SiO2-covered Si(001) (model #4), O atom (bonded to 2 Si at 1.57 to 1.74 Å with an angle of 154°; 3.5 Å from the defect's centre; 4.7 Å into the amorphous SiO2 from the interface) at an O dangling bond (backed by one Si) (charge -1; 3.1 Å into the amorphous SiO2 from the interface) in a stack by r²SCAN ΔSCF on HSE06 geometries (remark: atoms' shifts narrowly missed their lab check; one small model of the interface) => core-level O 1s binding-energy shift (relative to the mean line inside the amorphous SiO2 without the defect) -2.46 eV
OH-terminated amorphous SiO2 (4.1 OH nm⁻²), reaction [C4H9O3P]H* + Ru(EtCp)2 → [C4H9O3P]Ru(EtCp)* + EtCpH (Ru(EtCp)2 = bis(ethylcyclopentadienyl)ruthenium) at a full inhibitor layer of butylphosphonic acid (bound by BuPO3H2 + OH* → PC4H10O3* + H2O; 3.4 per nm²), 1.45 nm² supercell by HSE06-D3(BJ)//r²SCAN+rVV10 (remark: not checked against measurements; from a constrained structure, not a true saddle; one patch of a glass that a learned potential made; the slab has a lower form) => transition-state energy (relative to the separated reactants) 2.41 eV, activation barrier (from the adsorbed state) 3.27 eV
InGaZnO4 in a low-density amorphous state at 5.24 g/cm³, O atom (bonded to 1 In and 2 Ga at 1.86 to 2.03 Å), pristine, quenched model 4 by DFT-r2SCAN (remark: such values missed their lab check; a learned potential made the glass) => quadrupole coupling C_Q of ¹⁷O 5.20 MHz, field-gradient asymmetry η 0.35
SiF4 adsorbed on a free monolayer of MoS2, coverage 0.72 per nm², intact by r²SCAN+rVV10 => net Bader charge on the adsorbate -0.03 e, vacuum level shift on adsorption 0.02 eV
Cu (copper) (No. 225), manganese impurity atom on the (100) facet, unreconstructed vicinal (9 -1 1) surface, steps along [011], terrace width 11.4 Å, one Mn atom per 7.6 Å of step length by r²SCAN+rVV10 on rescaled PBEsol geometries (remark: not checked against measurements; a single point with large forces left, so relaxing it would change the energy) => binding energy to the step (from its best terrace site to its best step site, positive if it gathers at steps) -0.06 eV, change in the step energy per length (on moving the Mn from the terrace to the step) 8 meV/Å, log10 of the ratio of its best step site's occupancy to its best terrace site's (dilute Boltzmann estimate at 25 °C) -1.0, log10 of the ratio of its best step site's occupancy to its best terrace site's (dilute Boltzmann estimate at 200 °C) -0.6, log10 of the ratio of its best step site's occupancy to its best terrace site's (dilute Boltzmann estimate at 400 °C) -0.4
O diffusion into the Si-terminated Mo3Si(110) surface, 4.4 O/nm² (3/cell), weakest-bound adatom, surface → subsurface (≤ 2.15 Å deep), most stable site of each, rest on the surface by RPBE on rescaled rev-vdW-DF2 geometries (remark: not checked against measurements; the saddle leads to a state with a displaced host atom) => overall barrier (without zero-point energy) 1.91 eV
adsorbate-free Mo(110), Si atom (in C6H16NSi; bonded to 2 H and N, and to 3 Mo of the surface) of reacted SiH3(NiPr2) (split into C6H16NSi (on Mo) and H (on Mo)), areal coverage of 0.89 per square nanometer by RPBE ΔSCF on r²SCAN+rVV10 geometries (remark: its lab check passed, but had no case like this; other products may be lower) => core-level Si 2p3/2 binding energy (from the Fermi level, calibrated to one measured line) 99.97 eV
Ru-on-Ru(10-15) thermal ALD (Ru(PhEt)(chd) → NH3), doses: 10 Pa for 2 s then 100 Pa for 10 s, with 5 s purges, PhEt: ethylbenzene, chd: 1,3-cyclohexadiene by a mean-field microkinetic model on RPBE//rev-vdW-DF2 (worse than guessing on published processes) (remark: this model missed its lab check; every site acts as a step edge in the model; the precursor already loosens a ligand as it lands; the model has no sink for the precursor's carbon, so any that stays limits growth; unlimited, CVD-like growth from an endless supply of gas, with solid C favoured) => net Ru growth per cycle (300 °C) 26 atoms/nm², net Ru growth per cycle (400 °C) 1300 atoms/nm²
Ir (iridium) (No. 225), unsupported (111) film with a thickness of 1.11 nm, made, 5 atomic planes, ordered array of 7.8 O adatoms per nm² on the upper surface, at 300 K, current flow in the [10-1] direction by RPBE on rescaled r²SCAN geometries (remark: not checked against measurements) => ballistic conductance per width 21.2 G₀/nm, ballistic conductance per cross-sectional area 1.47 ×10¹⁵ S/m², ratio to the bulk's ballistic conductance per area 0.736, ratio to the bulk's conductivity (at the same constant relaxation time) 0.485, ratio to the clean film's ballistic conductance (along the same crystal direction) 0.817
the reaction Al(C2H5)Cl2* → AlCl2* + C2H5* on Al-terminated θ-CuAl2(001) by r²SCAN+rVV10//rev-vdW-DF2 (remark: this method puts whole depositions too far uphill) => reaction energy (each species adsorbed separately) 0.26 eV
m-HfO2(001) between two Ti3AlC(001) contacts, added O atom (bonded to 1 Al at 1.83 Å and 4 Ti at 2.03 to 2.06 Å; 4.1 Å into the electrode from the electrode's outer plane) at interstitial O (4.1 Å into the electrode from the electrode's outer plane) in a stack by PBEsol ΔSCF on r²SCAN geometries (remark: atoms' shifts narrowly missed their lab check; one small model of the interface; the stack's own moments are left out) => core-level O 1s binding energy (from the Fermi level, calibrated to one measured line) 531.82 eV
monoclinic hafnia, hydrogen–nitrogen defect pair (H_i–N_i), charge -1, spin 1/2, about C1 symmetry, nucleus: O with 4 Hf at 2.10 to 2.28 Å and 1 H at 2.20 Å, 2.58 Å from the atom with the most spin by DD-PBE0 on HSE06 geometries (remark: this charge is never the stable one) => isotropic ¹⁷O hyperfine coupling a -9.74 MHz, axial ¹⁷O hyperfine coupling b (A∥ = a + 2b) -2.84 MHz, quadrupole coupling eQVzz/h of ¹⁷O -1.05 MHz, net spin on the atom (in its Voronoi cell) 0.017 electrons
bare W(110), surface W atom (bonded to 10 W, and to O of the adsorbate; 0.1 Å above the adsorbate-free surface's top heavy atom; one of 3 alike) beside reacted NO (split into N (on W) and O (on W)), coverage 0.88 per nm² by r²SCAN+rVV10 (remark: other products may be lower) => shortest bond length W-W 2.68 Å, longest bond length W-W 3.17 Å, bond length W-O (to the adsorbate) 2.05 Å
single substitutional Ru impurity in the surface plane of Ta(110) by RPBE on rescaled rev-vdW-DF2 geometries (remark: the same calculation in rev-vdW-DF2 missed its lab check on pure metals) => substitution energy (Ru taken from solid Ru, Ta returned to solid Ta) -1.03 eV, segregation energy (from the like site 4.6 Å deep, negative if this site is favored) 0.11 eV
Si-terminated fluorite NiSi2(111) roughened by a half-monolayer strip of its own atoms between two straight steps, cut with its top layer 0.78 Å above the next (Ni) layer, steps about 13.2 Å apart, 100 Å² surface cell by r²SCAN + Boltzmann transport (remark: this method missed its lab check on pure metals) => diffuseness 1 - p of electron scattering (share of drift momentum lost, 0 if specular) 0.559, added resistivity times thickness per surface of a thick film (averaged over current directions) 16.96 μΩ cm nm, added resistivity times thickness per surface of a thick film (current along [10-1], parallel to the steps) 13.62 μΩ cm nm, added resistivity times thickness per surface of a thick film (current along [1-21], across the steps) 20.40 μΩ cm nm
a-Ga2O3, Ga atom (bonded to 4 O; 3.82 Å from the defect) at an O vacancy holding one H (charge +1; as H on metal; the missing O was bonded to 4 Ga; nearest metals Ga at 1.8 Å, Ga at 2.1 Å, Ga at 2.2 Å, Ga at 2.3 Å and Ga at 3.4 Å) by HSE06 on r²SCAN geometries (remark: such values missed their lab check; a learned potential made the glass) => quadrupole coupling C_Q of ⁷¹Ga 24.8 MHz